Calculated properties

With HSE06-D3//r²SCAN+rVV10, we obtain for tBuNH2 adsorbed on bare α-Al2O3(0001) (molecularly adsorbed at 0.73 per nm²) an adsorption energy E_ads (negative = exothermic) of -2.33 eV.

With HSE06-D3//r²SCAN+rVV10, we obtain for Hf(MeCp)2Me(OMe) adsorbed on hydroxylated monoclinic HfO2(-111), with 2.3 terminal OH and 2.3 bridging OH per nm² (coverage 0.76 per nm², intact) (remark: not checked against measurements) an adsorption energy E_ads (negative = exothermic) of -1.71 eV.